A neutral Nb antisite on the Sc site in Co₄NbSc in F-43m, No. 216 (24-atom simulation cell) was studied in r2SCAN meta-GGA, where its spin polarisation near the Fermi level equals -11.82 %, its net spin moment of the cell equals 19.54 μB and its largest spin moment on one atom equals 1.515 μB.
A neutral interstitial B atom in Ta₂CN in P-6m2, No. 187 (relative to the pure elements, supercell of 32 atoms) was studied in revTPSS (remark: doubtful: it includes the strain energy of another functional's geometry), where its formation energy equals -1.90 eV.
A neutral Zn-site vacancy in Al₃ZnY₂ in Fmmm, No. 69 (36-atom simulation cell) was studied in SOGGA, where its density of states within about 0.4 eV of the Fermi level equals 0.544 states/eV per atom.
A substitutional Al impurity at the Hg site (site 3 of 4) in Hg₄Mg₂Se₃Te₃ in P1, No. 1 (1 out of 12) was studied in PET-OMat-S (machine-learned potential), where its substitution energy equals -0.92 eV.